Simulation summary

## Ag2CuPS4 (I-4)
r2SCAN results
mass density: 4.57 g/cm^3
signed distance to the hull of all other phases (positive above): 7 meV atom⁻¹
cohesive energy (E_coh): 3.40 eV atom⁻¹

## Ce5Ga2Ge (I4/mcm)
r2SCAN results
volume: 26.9 Å³ per atom

## LiAlGeS4 (I-4), (1 1 2)-oriented surface
r2SCAN results
surface energy σ: 0.69 J m-2

## TiSn4O10 (P-1)
HSE06 results
computed Eg^dir: 3.70 eV

## TaAsTe (Immm)
r2SCAN+rVV10 results
G-modulus: 62 GPa
tensile modulus: 156 GPa

## Ti4CoBi2 (I4/mcm)
r2SCAN results
remark: the magnetic order is undecided
largest site-resolved magnetic moment: 0.40 μB
Js: 0.00 T
spin polarization ratio at the Fermi energy (absolute value): 0.00 %
lowest energy among non-FM spin configurations, referenced to FM: -4 meV per magnetic atom

## alpha-CuV2O6 (P-1)
r2SCAN+U+rVV10 results
G-modulus: 50 GPa
tensile modulus: 129 GPa

## double perovskite La2MgGeO6
r2SCAN results
mass density: 6.66 g/cm^3
signed distance to the hull of all other phases (positive above): -22 meV atom⁻¹
cohesive energy (E_coh): 6.17 eV atom⁻¹